Simulation summary

| compound | system | theory | remark | result |
|---|---|---|---|---|
| CH3CHCH2_ads on iridium (100) | - | rev-vdW-DF2 | - | shortest bond from adsorbate C to surface Ir 2.14 Å; longest C-H bond length within the adsorbate 1.11 Å; longest C-C bond length within the adsorbate 1.52 Å |
| CH4 adsorbate on a clean IrO2(110) substrate | not dissociated, surface concentration 0.83E14 cm-2 | r2SCAN+rVV10 | the thin slab distorts | shortest bond from adsorbate C to surface Ir 2.47 Å; shortest bond from adsorbate H to surface Ir 1.86 Å; largest change in C-H bond length on adsorption 0.055 Å |